near-interface O vacancy in the nitrided SiO$_{2}$/4H-SiC system on the polar (0001) and (000-1) faces, 0.4 Å into the amorphous SiO2 from interface 1, the Si face, (0001), of 4H-SiC against nitrided SiO2, total charge 0, reaction: Si-Si + NH3 → Si-NH2 + H-Si by HISS (remark: one path at one site in one model; an end point may not be fully relaxed; may include a change elsewhere in the stack; not checked against measurements) => E$_{FS}$ − E(site⁰) − E(NH$_{3}$, gas) -0.62 eV
β-Si3N4(0001) with 6.0 NH2 and 6.0 NH per nm², band of the rock of NH2 bonded to Si (the 2nd highest in wavenumber of 3 such; one mode per cell) at the reacting site after the step N-HfCl(NH2)2* + NH3 → N-Hf(NH2)3* + HCl (earlier: HfCl4 binds at N-H and loses Cl as HCl, then NH3 replaces the grafted group's Cl with NH2, releasing HCl (twice)), 1.5 nm² cell by PBEsol (remark: not checked against measurements; the product may have lower forms) => infrared band strength per cell for out-of-plane polarisation 1.8 km/mol
bare W(110) surface, one impact of a neutral 50 eV Ar atom, normal impact on a slab at 0 K, aimed 0.1 Å off center in the widest gap between top atoms, with top W atoms 1.57 and 1.73 Å off the incident axis, signed depth from the topmost host atom, negative outward by r2SCAN molecular dynamics (remark: one trajectory, not a mean) => kinetic energy of the projectile at t = 141.6 fs 9.27 eV
rocksalt-structured ZnO with 4.17% of its cation sites taken by Na and 4.17% by Y, fully relaxed, single Zn$_{44}$Na$_{2}$Y$_{2}$O$_{48}$ SQS by r2SCAN+rVV10 (remark: this method missed its lab check) => relative energy (wurtzite phase = 0) 101.1 meV per formula unit
α-quartz germanium dioxide, aluminum interstitial (Al$_\text{i}$), in the energetically most favorable arrangement on its migration route by PBEsol (remark: not checked against measurements) => lowest principal value of the force dipole tensor at defect charge q = +1, Fermi level at the top of the valence band (positive when it dilates the crystal) 5.0 eV, intermediate principal double-force moment of the defect (elastic dipole, positive = expansive), charge +1, Fermi level at the top of the valence band 5.3 eV, highest principal component of the elastic dipole tensor, P$_{max}$ (charge state +1, Fermi level at the valence band maximum, positive for expansion of the host) 8.0 eV
first transition state in the aqueous cleavage of the Ge-Ge bond of Ge(OH)3-GeH3 (a cluster model of germanium) by water (helped by H3PO4), 3 further explicit waters, etchant at 1 mol/L, associative path; at this point: Ge-O forms and H transfer by B3LYP-D4/C-PCM => internuclear distance of the scissile Ge–Ge bond to the leaving group 2.435 angstrom, magnitude of the imaginary vibrational frequency 506 1/cm, forming Ge–O bond distance 2.417 angstrom, attack angle relative to the bond to the leaving group 82 deg
O vacancy near the interface of amorphous Al$_{2}$O$_{3}$ on single-layer WSe$_{2}$, 3-coordinate site (bonded to Al) in a-Al$_{2}$O$_{3}$, 4.3 Å away from interface 2, electron chemical potential at the single-layer WSe$_{2}$ VBM, O$_{2}$ molecules as reservoir by HSE06+D3(BJ) (remark: one site in one model; not checked against measurements) => E$_{f}$ (q = +1) 5.01 eV, E$_{f}$ (q = 0) 6.27 eV
amorphous In-Ga-Zn-O (In:Ga:Zn = 3:2:1), O atom (bonded to 2 In and 2 Ga; 3.11 Å from the defect) at an O vacancy holding one H (charge -1; as H on metal; the missing O was bonded to 1 In, 1 Ga and 1 Zn; nearest metals Zn at 1.9 Å, Ga at 1.9 Å, In at 2.2 Å, Ga at 3.2 Å and In at 3.7 Å) by r²SCAN (remark: such values missed their lab check; a learned potential made the glass; metals trap two of the electrons, and in HSE06 such forms are almost never as stable as charge +1) => ¹⁷O NMR quadrupolar coupling parameter C_Q 2.11 MHz, EFG asymmetry parameter η 0.28
monoclinic (P21/c) Hf0.5Zr0.5O2 with Al on 6.25% of the cation sites and W on 3.12% of the cation sites, stress-free, one quasi-random Zr15Hf14Al2WO64 cell by HSE06 on r2SCAN+rVV10 geometries (remark: not checked against measurements) => ΔE$_{HOMO}$ relative to the polar Pca2_1 phase, aligned at the anions 0.06 eV, E$_{CBM}$ − E$_{CBM}$(polar Pca21 phase), aligned at the anions -0.10 eV
the gas-phase dissociation YH(NMe2)2⁻ → YH(NMe2)⁻ + NMe2 by ωB97M-V//ωB97X-D3(BJ) (remark: not checked against measurements) => dissociation energy D_0 3.31 eV
α-cristobalite SiO2(101) with 4.9 single silanols per nm², reaction O-SiHMe(OEt)* + O3 → O-SiMe(OEt)(OOOH)* (oxidant's insertion; following O-H* + SiHMe(OEt)2 → O-SiHMe(OEt)* + EtOH; the grafted Si is bonded to one O of the surface), 1.63 nm² cell by transition-state theory on ωB97M-V//r2SCAN+rVV10 (remark: not checked against measurements; one determinant describes ozone poorly) => log10 k (s⁻¹) for barrier crossing from the adsorbed state, 300 °C 6.2, log10 k (s⁻¹) for barrier crossing from the adsorbed state, 400 °C 7.0
amorphous gallium zinc oxide with an atomic Ga:Zn ratio of 1:2, O atom (neighbours Ga at 1.85 Å (which has 4 O), Zn at 1.90 Å (4 O), Zn at 1.97 Å (4 O); 3.88 Å from the defect) at interstitial H (charge -1; as H on metal; nearest metals Ga at 1.6 Å, Ga at 2.4 Å, Zn at 3.0 Å, Zn at 3.2 Å and Zn at 3.3 Å) by LAK on r2SCAN geometries (remark: such values missed their lab check; a learned potential made the glass; usually not the lowest form at this charge; includes a lasting rearrangement of the glass) => ¹⁷O NMR quadrupolar coupling parameter C_Q -6.06 MHz, EFG asymmetry parameter η 0.70
gas-phase addition pathway from WO$_{2}$Cl$_{2}$ + HCOOH to WO(HCOO)(OH)Cl$_{2}$ by ωB97X-D3(BJ) => entropy change at 298 K and 1 bar from the separated reactants to the singlet activated complex of step 1 of 2 -182.5 J/(mol K), ΔZPVE (TS minus isolated reactants, singlet PES, step 1 of 2) 2.0 kJ/mol
SiC (silicon carbide) [#216], boron on the carbon sublattice at the Si-core 90° Shockley partial dislocation, Burgers vector 1/6⟨112⟩, line along ⟨110⟩, glide plane (111), core structure: glide set, with the double-period reconstruction, one defect per 12.3 Å of line by HSE06 on r2SCAN geometries (remark: the same calculation in r2SCAN missed its lab check in Si) => E$_{b}$ to the dislocation (E$_{b}$ > 0 attractive), E$_{F}$ − E$_{VBM}$ = 0.64 eV 2.70 eV, E$_{b}$ to the dislocation (E$_{b}$ > 0 attractive), E$_{F}$ − E$_{VBM}$ = 2.23 eV 1.05 eV
amorphous indium zinc oxide with an atomic In:Zn ratio of 2:1, O atom (bonded to 3 In and 1 Zn; 3.17 Å from the defect) at an O vacancy (charge 0; the missing O was bonded to 3 In and 1 Zn; nearest metals In at 1.7 Å, In at 2.2 Å, Zn at 2.3 Å, In at 2.7 Å and Zn at 3.4 Å) by LAK on r2SCAN geometries (remark: such values missed their lab check; a learned potential made the glass; it may ionize in a larger cell) => ¹⁷O NMR quadrupolar coupling parameter C_Q -3.37 MHz
step AlH(CH$_{3}$)$_{2}$* → Al(CH$_{3}$)$_{2}$* + H* on Cp-precovered NiAl(110) (Al/Ni termination, 3.7 Cp nm⁻²), periodic surface cell of 1.64 square nanometres by harmonic transition-state theory on RPBE//rev-vdW-DF2 (remark: the layer rearranges into a higher form than its reference, and a lower one may exist) => log10 of the rate constant of the forward reaction in s⁻¹ at 200 °C 11.5, log10 of the rate constant of the forward reaction in s⁻¹ at 300 °C 11.9, log10 of the rate constant of the forward reaction in s⁻¹ at 400 °C 12.2